peroxide defect (q = +2) formed by hole self-trapping in amorphous In-Ga oxide with In:Ga = 1:5, on atoms at most a few Å from an O site at the VB maximum, starting bond distances to Ga/Ga/In = 1.81/1.98/2.07 Å by HSE06 (relaxed in HSE06) (remark: a learned potential made the glass; not checked against measurements, and a related check on crystals missed; one site in one model) → correlation energy U -0.31 eV
O vacancy in the interfacial region of orthorhombic Hf<sub>0.5</sub>Zr<sub>0.5</sub>O<sub>2</sub>(100) on amorphous SiO<sub>2</sub>, 0.3 Å into the orthorhombic Hf0.5Zr0.5O2 from interface 1, at a site bonded to 1 Hf + 1 Si + 1 Zr by HISS (remark: one site in one model; the same calculation in HSE06 missed its lab check) → spacing of the (q/q−1) and (q+1/q) charge transition levels, U_eff = ε(q/q−1) − ε(q+1/q), at q = +1 -1.53 eV, spacing of the (q/q−1) and (q+1/q) charge transition levels, U_eff = ε(q/q−1) − ε(q+1/q), at q = 0 1.94 eV, spacing of the (q/q−1) and (q+1/q) charge transition levels, U_eff = ε(q/q−1) − ε(q+1/q), at q = -1 0.08 eV